{"formula": "an N vacancy in a stack of orthorhombic Hf0.5Zr0.5O2 between TiN(111) electrodes", "case": "1.2 Å inside the electrode from interface 1, at a site bonded to 6 Ti, 6.3×10¹³ per cm²", "xc": "PBEsol", "remark": "one site in one model; not checked against measurements", "formation energy at the electrode's Fermi level (against N2 molecules) [eV]": 3.31}
{"formula": "Cl on N's site in a stack of amorphous HfO2 between TiN(001) electrodes with 5.2 more O per nm²", "case": "in the electrode's outer plane at interface 1, at a site bonded to 1 Hf + 5 Ti, 8.6×10¹³ per cm²", "xc": "PBEsol", "remark": "one site in one model; includes another atom's leaving its site; not checked against measurements", "formation energy at the electrode's Fermi level (against Cl2 molecules and N2 molecules) [eV]": 0.52}
{"formula": "N substituting for O in a TiN(001)/monoclinic ZrO2(010)/TiN(001) stack carrying 5.5 extra O atoms per nm²", "case": "10.0 Å from the electrode's outer plane at interface 1, in the monoclinic ZrO2, at a site bonded to 3 Zr, 9.2×10¹³ per cm²", "xc": "HSE06", "remark": "one site in one model; not checked against measurements", "formation energy at the electrode's Fermi level (against N2 molecules and O2 molecules) [eV]": 4.05}
{"formula": "C replacing O in amorphous HfO2 between ruthenium (0001) electrodes", "case": "1.3 Å from the electrode's outer plane at interface 1, at a site bonded to 3 Hf + 1 Ru, 10.5×10¹³ per cm²", "xc": "r²SCAN", "remark": "one site in one model; the defect moves or rebonds away from this site; includes another atom's leaving its site; includes a wider rearrangement of the stack; not checked against measurements", "formation energy at the electrode's Fermi level (against graphite and O2 molecules) [eV]": 3.75}
{"formula": "N_i in an m-HfO2(010) stack with W(110) electrodes on both sides", "case": "1.3 Å from the electrode's outer plane at interface 1, 9.4×10¹³ per cm²", "xc": "r²SCAN", "remark": "one site in one model; not checked against measurements", "formation energy at the electrode's Fermi level (against N2 molecules) [eV]": -2.87}
{"formula": "O on N's site in a stack of monoclinic HfO2(001) between TaN(001) electrodes", "case": "4.3 Å inside the electrode from interface 1, at a site bonded to 6 Ta, 7.5×10¹³ per cm²", "xc": "LAK", "remark": "one site in one model; includes a wider rearrangement of the stack; not checked against measurements", "formation energy at the electrode's Fermi level (against O2 molecules and N2 molecules) [eV]": -1.18}
{"formula": "substitutional N on the O site in the W(001)/orthorhombic Hf0.5Zr0.5O2/W(001) stack", "case": "1.8 Å from the electrode's outer plane at interface 2, at a site bonded to 1 W + 2 Zr, 7.5×10¹³ per cm²", "xc": "r²SCAN", "remark": "one site in one model; not checked against measurements", "formation energy at the electrode's Fermi level (against N2 molecules and O2 molecules) [eV]": 2.86}